Simulation summary

a mean-field microkinetic model on optB88-vdW//rev-vdW-DF2 (worse than guessing on published processes) gives thermal ScCl₃–SiH₃Cl ALD of ScSi onto a ScSi(010) slab terminated by both Sc and Si (axes c < a < b) (doses: 10 Pa for 2 s then 100 Pa for 10 s, with 5 s purges) (remark: this model missed its lab check; the model has no silicide that is richer in Si; saturation is unsure, as dense layers rebuild the surface; no growth of ScSi, with solid ScCl3 favoured; that may be false, as this functional puts deposition too far uphill) a net Sc loading per cycle at T = 100 °C of 0.00 atoms/nm² and a net Si loading per cycle at T = 100 °C of 0.00 atoms/nm².